Simulation summary

[DFT (PBEsol)] PdIr (P4/mmm), 1/1 superlattice: density = 17.42 g/cm³, mean distance to the nearest neighbour = 2.715 Å, lattice constant a = 2.715 Å, lattice constant c = 3.860 Å, mean distance from Pd to its 12 nearest neighbours = 2.720 Å, mean distance from Ir to its 12 nearest neighbours = 2.720 Å
[EAM (force field)] Pt₂PdFe (P4/mmm): volume = 13.9 Å³ per atom
[DFT (PBE)] K2PtSeS (Pmmm), 1 + 1 superlattice: mean electron mass = 0.55 electron masses
[DFT (PBE)] HfZrCN (Pm), 2 + 2 superlattice: volume = 12.4 Å³ per atom
[rev-vdW-DF2] GeBrI, two-dimensional (2D) nanosheet: calculated smallest direct gap = 2.748 eV
[PBE+D3(BJ)] HfZrSn2S6Se2 (P3m1), 1 + 1 superlattice: density = 5.166 g/cm³, mean distance to the nearest neighbour = 2.586 Å, lattice constant a = 3.671 Å, lattice constant c = 23.61 Å, mean distance from Zr to its 6 nearest neighbours = 2.618 Å, mean distance from Hf to its 6 nearest neighbours = 2.604 Å
[hybrid DFT (HSE06)] MoSeTe, two-dimensional (2D) nanosheet, parallel bilayer, Te-on-Se stacking: calculated band gap = 1.23 eV
[PET-OMat-S (machine-learned potential)] HgZnSTe (P3m1): shear modulus (Hill average) = 17.15 GPa, Young's modulus (Hill average) = 45.65 GPa, elastic constant C11 = 68.87 GPa, elastic constant C12 = 34.90 GPa, elastic constant C13 = 27.26 GPa, elastic constant C33 = 89.03 GPa
[PET-OMat-S+D3(BJ) (machine-learned potential)] dibismuth tritelluride, two-dimensional (2D) nanosheet, parallel bilayer, Te-on-Te stacking: binding energy of the two layers = 0.200 J/m²
[DFT (PBEsol)] Zn₂Co₂Ru₂SiGe (P4̄m2), 1/1 superlattice: density = 9.500 g/cm³, mean distance to the nearest neighbour = 2.493 Å, lattice constant a = 4.083 Å, lattice constant c = 5.782 Å, mean distance from Ge to its 8 nearest neighbours = 2.518 Å, mean distance from Si to its 8 nearest neighbours = 2.485 Å
[SevenNet-0 (machine-learned potential)] FeCoPdPtB4 (Pm), 1 + 1 superlattice (remark: doubtful: it relaxed to a cell whose proportions differ from the given one's by over 8%): bulk modulus = 208 GPa
[PET-OMat-S (machine-learned potential)] NiCoSi₂Ge₂ (P4mm), 1/1 superlattice: shear modulus (Hill average) = 38.62 GPa, Young's modulus (Hill average) = 105.5 GPa, highest zone-centre vibration of the computed cell = 327.3 cm⁻¹
[DFT-LDA] Bi2Se3, sheet, two layers, parallel, Se over Se: binding energy of the two layers = 0.111 J/m²
[DFT (PBE)] CrSiMo2N4 (P-3m1), 2 + 2 superlattice (remark: doubtful: it includes the strain energy of another functional's geometry): energy of formation = -0.20 eV per atom
[LAK] SnTiSe₄ (P222₁), 2/2 superlattice: hole mass (harmonic mean over directions) = 1.181 m_e
[PBE+D3(BJ)] Sb2SSeI2 (Pmn21): lattice constant a = 4.082 Å, lattice constant b = 8.547 Å, lattice constant c = 10.25 Å, density = 5.651 g/cm³, mean distance to the nearest neighbour = 2.764 Å, mean distance from Sb to its 3 nearest neighbours = 2.689 Å